Calculated properties

We ran DFT-PBEsol on ordered Ti₁.₅Zr₁.₅Au in R32, #155 and found that its lowest zone-centre optic mode frequency (negative when imaginary) is 95.91 cm-1, its ρph(300 K) in the ab plane is 41.99 μΩ-cm, its phonon resistivity ρph parallel to c at T = 300 K is 41.88 μΩ-cm, its e-ph coupling constant is 0.434 and its electron MFP at 300 K is 3.723 nm.
We ran MACE-MPA-0 (machine-learned potential) on TiNb₂C₂ in Immm, #71 and found that its lowest zone-centre optic mode frequency (negative when imaginary) is 181.2 cm-1.
We ran DFT-PBEsol on Ag₂CdGeS₄ in I4̄, #82 (ε_biax = +2.25% in the (001) plane) and found that its lowest zone-centre optic mode frequency (negative when imaginary) is 27.49 cm-1.
When Zr₄AgCu in Cmmm, #65 is calculated with MACE-MPA-0 (machine-learned potential), the lowest zone-centre optic mode frequency (negative when imaginary) is 66.82 cm-1.
When A15 Cr₃Ge (ε_biax = -1.5% in the (111) plane) is calculated with DFT-r2SCAN, the lowest zone-centre optic mode frequency (negative when imaginary) is 164.4 cm-1.
We ran PET-MAD-S 1.6 (machine-learned potential) on Zn3SeTe2 in Pmm2 and found that its lowest zone-centre optic mode frequency (negative when imaginary) is 40.95 cm-1, its directionally averaged lattice thermal conductivity κL at 300 K is 11.98 W/(m·K) and its direction-averaged lattice contribution to the thermal conductivity at 300 K with every element isotopically pure is 12.42 W/(m·K).
When Ga₆PAs₄Sb in Pmm2, #25 is calculated with GFN1-xTB (tight binding), the lowest zone-centre optic mode frequency (negative when imaginary) is 31.12 cm-1.
When NbSi4C5 in I-4 is calculated with DFT-r2SCAN, the lowest zone-centre optic mode frequency (negative when imaginary) is 152.8 cm-1.
When ScAl₄P₃Se₃ in Pmm2, #25 is calculated with r2SCAN+D3(BJ)-ATM, the lowest zone-centre optic mode frequency (negative when imaginary) is 45.29 cm-1.
We ran DFT-PBEsol on Ga₂BiAs in P4̄m2, #115 and found that its lowest zone-centre optic mode frequency (negative when imaginary) is 42.84 cm-1, its directionally averaged lattice thermal conductivity κL at 300 K is 10.09 W/(m·K), its κL (⊥ c, 300 K) is 10.80 W/(m·K), its κph ∥ c at 300 K is 8.671 W/(m·K) and its direction-averaged lattice contribution to the thermal conductivity at 300 K with every element isotopically pure is 10.17 W/(m·K).
We ran DFT-PBEsol on InAlN2 in R-3m and found that its lowest zone-centre optic mode frequency (negative when imaginary) is 184.7 cm-1, its directionally averaged lattice thermal conductivity κL at 300 K is 12.57 W/(m·K), its κL (⊥ c, 300 K) is 12.49 W/(m·K), its κph ∥ c at 300 K is 12.72 W/(m·K) and its direction-averaged lattice contribution to the thermal conductivity at 300 K with every element isotopically pure is 12.58 W/(m·K).
We ran r2SCAN+D3(BJ) on As₂Se₃ in P3̄m1, #164 (+2.4% equibiaxial strain in (0001), other strain components zero) and found that its lowest zone-centre optic mode frequency (negative when imaginary) is -51.43 cm-1.
When BaSrCa₂P₂O in I4mm, #107 (+1% strain along [001], no Poisson relaxation) is calculated with MACE-MPA-0 (machine-learned potential), the lowest zone-centre optic mode frequency (negative when imaginary) is 74.80 cm-1.
We ran DFT-r2SCAN on Mn₂CoGa in F4̄3m, #216 (ε_biax = +2.4% in the (111) plane) and found that its lowest zone-centre optic mode frequency (negative when imaginary) is 142.6 cm-1.
When MgB₂C₂ in Pnnm, #58 (+1.8% shear, axes [010] and [001]) is calculated with DFT-PBEsol, the lowest zone-centre optic mode frequency (negative when imaginary) is 145.2 cm-1, the average electronic part of the relative permittivity is 8.779 and the long-wavelength index of refraction (isotropic average) is 2.963.
When CsH₂SI in Pmma, #51 (at the lattice parameters of RbH₂SI) is calculated with DFT-r2SCAN, the lowest zone-centre optic mode frequency (negative when imaginary) is -28.09 cm-1, the average electronic part of the relative permittivity is 2.648 and the long-wavelength index of refraction (isotropic average) is 1.627.